DFT results

1. orthorhombic perovskite GaO₃Y: AFQMC on the volume (with the RPA's size correction and r²SCAN's curve) AFQMC bulk modulus 198 GPa, AFQMC atomic volume 10.98 Å³/atom
2. C₂Pm₃Sc₃Tl₂ (space group R-3m, #166), (01-12) surface plane: r²SCAN specific surface energy 1.13 J/m²
3. Ca₃S₉Sc₂Zn₃ (space group C2/c, #15), (110) surface plane: r²SCAN ionization potential (IP) 5.89 eV
4. CoFe₂IrScY (space group Cm, #8): r²SCAN μ0H_a (r2SCAN, self-consistent) 9.9 T, dimensionless magnetic hardness calculated self-consistently with r²SCAN 2.62, theoretical maximum BH product from self-consistent r2SCAN calculations 103 kJ/m³, magnetization μ_0M (r2SCAN) 0.72 T
5. FeGeMn₂ (space group I-4m2, #119), double counting: fixed, kelvin: 600: r²SCAN+DMFT at 600 K with a fixed double counting, paramagnetic DMFT gap in the paramagnetic phase 0.0 eV, largest long-lived local moment of the paramagnet along a single axis from dynamical mean-field theory 2.41 Bohr magnetons, largest instantaneous local magnetic moment along one axis from DMFT 2.92 Bohr magnetons
6. CaBi2SiO6 (space group P21/c): r²SCAN net magnetization 0.00 Bohr magnetons per atom
7. chalcopyrite ZnGeAs2 (space group I-42d), (211) surface: r²SCAN specific surface energy 0.77 J/m²
8. InGe2 (space group P-3): r²SCAN formation energy from the elements 0.03 eV/atom
9. AsFe₄GeLa₈N₁₂P₂Ti₄ (space group Pm, #6): r²SCAN D_calc 6.25 g/cm³, atomization energy per atom 5.84 eV/atom, DOS at EF 0.049 per eV per atom
10. F₂Ge₂S₃ (space group C222₁, #20): r²SCAN+rVV10 D_calc 3.48 g/cm³, decomposition energy (negative if stable) 12 meV atom⁻¹, atomization energy per atom 3.90 eV/atom
11. U4Co4GaAl (space group P4/m), element: H: r²SCAN avg. E_bind per interstitial H atom 0.20 eV, volumetric swelling on hydrogen uptake 12.8 %, hydrogen atoms accommodated per host formula unit 4, energy above competing phases after full H insertion 187 meV atom⁻¹, volume increase per H atom 5.5 Å³
12. MnO₆Y₃ (space group C2/m, #12): r²SCAN+U (remark: the magnetic order is undecided) net magnetization 0.00 Bohr magnetons per atom
13. Ta₃W (space group Immm, #71), (015) surface plane: r²SCAN specific surface energy 3.05 J/m²
14. Mg₃Rh₂Sb₄ (space group Cc, #9): r²SCAN+rVV10 average volume per atom 22.4 Å³/atom
15. As₃CoMo₂ (space group P6₃/mmc, #194): r²SCAN+rVV10 (remark: the magnetic order is undecided) net magnetization 0.00 Bohr magnetons per atom
16. CrIrNi₂ (space group I4/mmm, #139): r²SCAN D_calc 12.53 g/cm³, decomposition energy (negative if stable) 90 meV atom⁻¹, atomization energy per atom 5.01 eV/atom, DOS at EF 1.00 per eV per atom
17. Al₅BeRh₆ (space group P4/mmm, #123), (001) surface plane: r²SCAN specific surface energy 2.62 J/m²
18. HfNi3 (space group Pm-3m): r²SCAN average volume per atom 12.6 Å³/atom
19. YC3N5 (space group P21/c): r²SCAN+rVV10 D_calc 3.68 g/cm³, decomposition energy (negative if stable) 5 meV atom⁻¹, atomization energy per atom 6.32 eV/atom
20. NiSbSi₂ (space group P-3, #147): r²SCAN+rVV10 formation energy from the elements -0.20 eV/atom
21. Mn₆NbV₃ (space group P4/mmm, #123), (101) surface plane: r²SCAN work function 3.72 eV
22. BN₅Sc₄ (space group Cmcm, #63): r²SCAN D_calc 3.95 g/cm³, decomposition energy (negative if stable) 244 meV atom⁻¹, atomization energy per atom 6.40 eV/atom
23. B₂Co₂O₃Se₃ (space group P-1, #2): r²SCAN+rVV10 net magnetization 0.00 Bohr magnetons per atom
24. Ag₅Bi₃Sr (space group Pnma, #62): r²SCAN average volume per atom 25.1 Å³/atom